Computed values

Q: What does r2SCAN meta-GGA give for Mg9Ni7Sn8 [F-43m, cubic]?
A: The rigidity modulus is 35 GPa and the elastic modulus is 92 GPa.

Task: estimate the r²SCAN+rVV10 result for Chevrel-phase MgMo3Se4 [P-1, triclinic].
Answer: rigidity modulus 38 GPa and elastic modulus 98 GPa